Computed values

r2SCAN ΔSCF on r2SCAN+rVV10 geometries run on surface-hydroxylated (0001) α-Al₂O₃ (areal density of bridging OH = 15.3 nm⁻²), Al atom (bonded to 2 C and Cl, and to O of the surface) of intact adsorbed AlMe2Cl, adsorbed at a surface density of 0.73 × 10¹⁴ per cm² (remark: its lab check passed, but had no case like this) finished: Al 2p3/2 core-level shift with respect to the substrate line = 0.03 eV, initial-state contribution to the substrate-referenced aluminum 2p3/2 binding-energy shift = -0.13 eV, ΔBE_final(Al 2p3/2) vs. substrate peak = 0.16 eV
RPBE ΔSCF on r2SCAN+rVV10 geometries run on clean NiAl(110), surface Al atom (bonded to 6 Ni and 2 Al, and to C of the adsorbate; 0.2 Å above the adsorbate-free surface's top heavy atom) beside intact adsorbed CF3, adsorbed at a surface density of 1.08 × 10¹⁴ per cm² (remark: its lab check passed, but had no case like this; at best metastable, as a reacted form is lower) finished: Al 2p3/2 core-level shift with respect to the substrate line = -0.15 eV
HSE06 ΔSCF on r2SCAN+rVV10 geometries run on bare Si(100), with buckled dimers (p(2×2)), Al atom (in C2H6Al; bonded to 2 C, and to 2 Si of the surface) of reacted AlMe3 (split into C2H6Al (on Si) and CH3 (on Si)), coverage 0.85 per nm² (remark: not checked against measurements; other products may be lower) finished: core-level shift (CLS) of Al 2p3/2 relative to aluminum coordinated to 3 C in the free AlMe3 molecule = -2.07 eV
RPBE ΔSCF on r2SCAN+rVV10 geometries run on clean RuAl(110), surface Al atom (bonded to 6 Ru and 4 Al, and to Cl and P of the adsorbate; level with the adsorbate-free surface's top heavy atom; one of 2 alike) beside reacted PCl3 (split into P (on Al and Ru) and 3 × Cl (on Al and Ru)), adsorbed at a surface density of 1.00 × 10¹⁴ per cm² (remark: its lab check passed, but had no case like this; other products may be lower) finished: Al 2p3/2 core-level shift with respect to the substrate line = 1.06 eV
HSE06 ΔSCF on r2SCAN+rVV10 geometries run on clean AlN(101̄0), surface Al atom (bonded to 3 N, and to C of the adsorbate; 0.1 Å above the adsorbate-free surface's top heavy atom) beside intact adsorbed GaMe3, adsorbed at a surface density of 1.08 × 10¹⁴ per cm² (remark: its lab check passed, but had no case like this; partly dissociated, with a bond stretched by over 18%; at best metastable, as a reacted form is lower) finished: Al 2p3/2 core-level shift with respect to the substrate line = 0.05 eV